First-principles data

When the etch step (*O)SiF3 + HF(g) + NH3(g) → *OH + NH3(g) + SiF4(g) (HF breaking the last Si-O back bond, with NH3 as the proton's relay; once the site has reacted with 2 HF) on F-terminated α-cristobalite SiO2(101) (4.9 F nm⁻²) (periodic slab with a lateral area of 1.63 nm²) is calculated with r²SCAN+rVV10, the change in outward dipole moment per cell after the reaction step and removal of any gaseous product, relative to the surface before the step is 0.01 e Å.
When the etch step (*Si)(*SiF)2SiF + HF(g) → (*SiF)2SiF2 + *SiH (HF breaking the Si-Si back bond) on Si(110), with one F on each top Si atom (1.25 nm² cell) is calculated with r²SCAN+rVV10, the Δμz per cell (TS − initial surface, z pointing out of the surface) is 0.12 e Å, the Hirshfeld charge on the reacting F atom at the transition state is -0.01 e, the Hirshfeld charge on the reacting H atom at the transition state is 0.15 e and the Δμz per cell (surface with adsorbed products − initial surface, z pointing out of the surface) is -0.05 e Å.